Calculated properties

O vacancy with added H near the amorphous HfO2/amorphous InGa3Zn2O8 interface, 0.7 Å into the amorphous InGa3Zn2O8 from interface 2 by r2SCAN (remark: one site in one model; a lower structure may be missing; the passivant doesn't stay bonded at the defect; a nearby site is lower; a lower state of another sort isn't counted; includes a wider rearrangement of the stack; its depth differs with its charge; not checked against measurements) => E_b (positive if bound) vs. interstitial H 4.9 Å into amorphous InGa3Zn2O8, E_F at the valence band maximum of amorphous InGa3Zn2O8 -0.59 eV, E_b(H) referenced to H interstitial 4.9 Å inside a-InGa3Zn2O8, bound > 0, E_F = midgap of a-InGa3Zn2O8 -0.59 eV, binding energy (positive if bound) relative to interstitial H 4.9 Å into the amorphous InGa3Zn2O8, Fermi level at the CBM of amorphous InGa3Zn2O8 -0.59 eV